When a (11-20) film of Sr2BiI (about 10 Å thick (on the ordered crystal's own axes)) is calculated with r2SCAN meta-GGA, the ionization energy is 3.75 eV.

We ran vdW-DF2 on BaRuP (space group P4/nmm) and found that its average DOS within approximately ±0.2 eV of the Fermi level is 0.628 states/eV per atom, its modulus of rigidity (Hill average) is 19.12 GPa, its isotropic Young's modulus in the Voigt–Reuss–Hill (VRH) scheme is 48.64 GPa, its elastic modulus C11 is 101.3 GPa, its elastic modulus C12 is 31.28 GPa and its elastic modulus C13 is 14.60 GPa.